Computed values

MnFe5Ni4 [Pmmm]
functional: GGA-PBEsol
remark: doubtful
heat of formation: -0.04 eV per atom

lithium niobate-type zinc metagermanate, Ga-on-Zn substitution (GaZn), 1/8 substitution
functional: r²SCAN
unit-cell parameter a: 5.039 Å
unit cell dimension c: 13.26 Å
doped-site bond distance d_avg, averaged over the 3 nearest neighbours: 1.947 Å
lattice volume change on a per-atom basis: 1.957 %

Ru4Ir4Co [I4/mmm]
functional: vdW-DF-cx
remark: doubtful: it includes the strain energy of another functional's geometry
heat of formation: 0.00 eV per atom

(11-20)-oriented MgPt2Ga surface [P6_3/mmc], t_film = 10.6 Å
functional: rev-vdW-DF2
remark: doubtful
average DOS within approximately ±0.2 eV of the Fermi level: 0.450 states/eV per atom

RbAgH2Br4 [I222], (010) surface, 8.1 Å film
functional: r²SCAN
ionization potential (IP): 6.16 eV

Y4ScCu5 [P4/mmm]
functional: r2SCAN+SOC
remark: doubtful: it includes the strain energy of another functional's geometry
heat of formation: -0.24 eV per atom

(110)-oriented TiNb surface [P4/mmm], t_film = 14.5 Å
functional: vdW-DF-cx
remark: doubtful: it includes the strain energy of another functional's geometry
surface energy: 2.32 J/m^2

(010)-oriented Hf2IrPd surface [Cmcm], t_film = 9.6 Å
functional: N12
average DOS within approximately ±0.2 eV of the Fermi level: 0.960 states/eV per atom

(100)-oriented La3AuAg3 surface [Imm2], t_film = 9.3 Å
functional: r2SCAN+SOC
average DOS within approximately ±0.2 eV of the Fermi level: 0.780 states/eV per atom

Sb4Te3 [R-3m]
functional: CAM-B3LYP
remark: doubtful
computed maximum gap around the Fermi energy: 2.109 eV
computed gap between the highest occupied and lowest unoccupied levels: 2.109 eV

(100)-oriented Ti4MoIr3 surface [I4/mmm], t_film = 10.9 Å
functional: r2SCAN+SOC
average DOS within approximately ±0.2 eV of the Fermi level: 0.567 states/eV per atom

Cu3SbSe4 [P-43m]
functional: r2SCAN+SOC
average DOS within approximately ±0.4 eV of the Fermi level: 0.396 states/eV per atom

MgHg4SeTe4 [Imm2], (010) surface, 6.8 Å film
functional: MACE-MPA-0 (machine-learned potential)
surface energy: 0.15 J/m^2

BaGa4Al3 [P4/mmm]
functional: r²SCAN
average DOS within approximately ±0.4 eV of the Fermi level: 0.262 states/eV per atom

HfTi3Ni2Si4 [Amm2]
functional: MACE-MPA-0 (machine-learned potential)
Voigt–Reuss–Hill shear modulus: 86.23 GPa
VRH Young's modulus: 219.8 GPa
Γ-point frequency of the computational cell's topmost phonon branch: 400.9 cm^-1
energy of mixing ΔE_mix (reference states: Ti2NiSi2 and Hf2NiSi2, both in space group P4/mbm): 1.327 meV atom⁻¹
νH: 0.274
longitudinal wave velocity of the polycrystalline aggregate: 6.575 km/s

(001)-oriented CaRhP surface [P2_13], t_film = 6.1 Å
functional: r²SCAN
average DOS within approximately ±0.2 eV of the Fermi level: 0.587 states/eV per atom

YbRu2Ge2 [I4/mmm], (100) surface, 6.3 Å film
functional: r²SCAN
mean distance to the closest neighbouring atom: 2.551 Å
film thickness (nucleus to nucleus): 4.348 Å
shortest interatomic distance d_min: 2.368 Å

NiIn2GeO6 [R3], Ga substituting for Ge, 1 in 4
functional: GGA-PBEsol
energy of substitution: 0.24 eV

(100)-oriented TaNb2Mo5 surface [I4/mmm], t_film = 4.5 Å
functional: HSE12s
remark: doubtful
average DOS within approximately ±0.2 eV of the Fermi level: 1.086 states/eV per atom

Nb5W3 [P4/mmm], neutral missing W atom (VW) (site 1 of 2), Nb-rich case, periodic cell with 32 atoms
functional: r²SCAN
E_form: 2.65 eV

tellurium [Pm-3m], Sb at a substitutional site (SbTe), 1/64 substitution
functional: GGA-PBEsol
remark: doubtful
energy of substitution: -0.11 eV

SrCaAu2Sn2 [P-3m1], (11-20) surface, 9.6 Å film
functional: HSE12s
computed bandgap: 0.00 eV

(100)-oriented LuAgTe2 surface [P-42_1m], t_film = 13.7 Å
functional: PET-OMAD-S+D3(BJ) (machine-learned potential)
surface energy: 0.91 J/m^2

K2SrSnBr6 [R3], neutral Br vacancy (site 2 of 2), 30-atom cell, from the pure elements
functional: r2SCAN+D3(BJ)
remark: doubtful: it includes the strain energy of another functional's geometry
E_form: 3.72 eV

K2TlGaF6 [R-3], O-on-F substitution (OF), 1/18 substitution
functional: HSE
computed maximum gap around the Fermi energy: 2.980 eV
computed gap between the highest occupied and lowest unoccupied levels: 2.006 eV
net spin magnetization integrated over the cell: 1 Bohr magnetons
maximum local spin moment: 0.572 Bohr magnetons

TaV3Te8 [P-6m2], As-on-Te substitution (As_Te) (site 4 of 4), 1/24 substitution
functional: r2SCAN+D3(BJ)
remark: doubtful
net spin magnetization integrated over the cell: 11.79 Bohr magnetons

(100)-oriented ScIrGa surface [Pnma], t_film = 9.5 Å
functional: HSE
average DOS within approximately ±0.2 eV of the Fermi level: 0.534 states/eV per atom

MgNi4O8 [R-3m], S-on-O substitution (SO) (3-fold site), 1/16 substitution
functional: optPBE-vdW
remark: not the ground state
energy of substitution: 1.09 eV

(010)-oriented YScGe2 surface [Pmc2_1], t_film = 5.6 Å
functional: GGA-PBEsol
surface energy: 1.57 J/m^2

Mg7TiH16 [Fm-3m], neutral missing Mg atom (VMg) (site 1 of 2), 24-site supercell, all Δμ = 0 relative to the elemental phases
functional: HSE
remark: doubtful: it includes the strain energy of another functional's geometry
E_form: 2.24 eV

KSr2BiO5 [Immm]
functional: r2SCAN+D4
heat of formation: -2.14 eV per atom

MnCo4Al5 [P4/mmm], (110) surface, 8.0 Å film
functional: GGA-PBEsol
work function φ: 4.89 eV